Calculated properties

- a single Ru adatom on Cu(100), unreacted with the surface: DFT-PBEsol (remark: the same calculation in r2SCAN+rVV10 missed its lab check) energy required to remove the adatom from the surface to vacuum as a free atom 4.52 eV
- single Ir adatom on clean IrO₂(110), before reaction with the surface: DFT-PBEsol (remark: the same calculation in r2SCAN+rVV10 missed its lab check; may include a change of the surface itself; the thin slab distorts) energy required to remove the adatom from the surface to vacuum as a free atom 4.73 eV
- a single Al adatom on W(110), unreacted with the surface: r²SCAN+rVV10 (remark: this method missed its lab check) energy required to remove the adatom from the surface to vacuum as a free atom 4.28 eV
- single Rh adatom on α-cristobalite SiO2(101) with 4.9 Si-H per nm², surface reaction allowed: HSE06+D3(BJ)//r²SCAN+rVV10 (remark: the same calculation in r2SCAN+rVV10 missed its lab check; it reacts with the surface, and a lower structure may well be missing) energy required to remove the adatom from the surface to vacuum as a free atom 2.27 eV
- isolated Ir atom on 2×1-reconstructed Ge(100) with each dimer atom capped by one H, surface reaction allowed: rev-vdW-DF2 (remark: the same calculation in r2SCAN+rVV10 missed its lab check; it reacts with the surface, and a lower structure may well be missing) energy required to remove the adatom from the surface to vacuum as a free atom 5.67 eV
- a single Pt adatom on bare tetragonal W2N(001), of the β-Mo2N type, unreacted with the surface: r²SCAN+rVV10 (remark: this method missed its lab check; the slab's magnetism may be an artefact; the surface is metastable, as it has a lower form) energy required to remove the adatom from the surface to vacuum as a free atom 6.59 eV
- Cu/Rh(111) (single adatom), before reaction with the surface: r²SCAN+rVV10 (remark: this method missed its lab check; the slab's magnetism may be an artefact) energy required to remove the adatom from the surface to vacuum as a free atom 3.45 eV
- single Mo adatom on β-Si3N4(10-10) with 4.5 NH2 and 4.5 NH per nm², before reaction with the surface: rev-vdW-DF2 (remark: the same calculation in r2SCAN+rVV10 missed its lab check; may include a change of the surface itself; rests on an intact structure that is metastable against reacting with the surface) energy required to remove the adatom from the surface to vacuum as a free atom 0.73 eV
- single Ru adatom on 4H-SiC(0001), with one H on each top Si atom, surface reaction allowed: r²SCAN+rVV10 (remark: this method missed its lab check; it reacts with the surface, and a lower structure may well be missing) energy required to remove the adatom from the surface to vacuum as a free atom 3.07 eV
- Ir/Co(0001) (single adatom), before reaction with the surface: r²SCAN+rVV10 (remark: this method missed its lab check) energy required to remove the adatom from the surface to vacuum as a free atom 5.85 eV
- Cu/Mo(110) (single adatom), before reaction with the surface: DFT-PBEsol (remark: the same calculation in r2SCAN+rVV10 missed its lab check) energy required to remove the adatom from the surface to vacuum as a free atom 3.74 eV
- Au/c-TaN(100) (single adatom, clean distorted surface), before reaction with the surface: r²SCAN+rVV10 (remark: this method missed its lab check; the slab's magnetism may be an artefact; a soft, vacancy-free slab, unlike the real crystal) energy required to remove the adatom from the surface to vacuum as a free atom 3.27 eV
- a single Pt adatom on monolayer WS2, unreacted with the surface: rev-vdW-DF2 (remark: the same calculation in r2SCAN+rVV10 missed its lab check; the program warned about an electronic state) energy required to remove the adatom from the surface to vacuum as a free atom 2.79 eV
- single Au adatom on 1L-WSe₂, before reaction with the surface: HSE06+D3(BJ)//r²SCAN+rVV10 (remark: the same calculation in r2SCAN+rVV10 missed its lab check) energy required to remove the adatom from the surface to vacuum as a free atom 0.95 eV
- single Ni adatom on clean GaN(10-10), before reaction with the surface: HSE06+D3(BJ)//r²SCAN+rVV10 (remark: the same calculation in r2SCAN+rVV10 missed its lab check) energy required to remove the adatom from the surface to vacuum as a free atom 2.47 eV
- isolated Ag adatom on the clean, Ti-terminated TiN(111) surface, before reaction with the surface: DFT-PBEsol (remark: the same calculation in r2SCAN+rVV10 missed its lab check; the slab's magnetism may be an artefact) energy required to remove the adatom from the surface to vacuum as a free atom 3.27 eV